Q: What does PBEsol on HSE06 geometries give for the H-Zn pair (H_i–Zn_Ga) in InGaZnO4 (IGZO) (P2/m) (Ga and Zn ordered in rows, charge +1, spin 1/2, about C1 symmetry, nucleus: In with 6 O at 2.15 to 2.24 Å, 4.66 Å from the atom with the most spin)?
A: The C_Q(¹¹⁵In) is 181 MHz and the net unpaired spin inside the atomic Voronoi polyhedron is 0.000 electrons.

Q: What does r²SCAN on HSE06 geometries give for the Si-N pair (Si_In–N_O) in cubic indium oxide (charge +3, spin 1/2, on the In site with 6 O at a mean 2.19 Å, about C1 symmetry, nucleus: In with 6 O at 2.11 to 2.35 Å, 3.22 Å from the atom with the most spin)?
A: The C_Q(¹¹⁵In) is 224 MHz and the net unpaired spin inside the atomic Voronoi polyhedron is 0.006 electrons.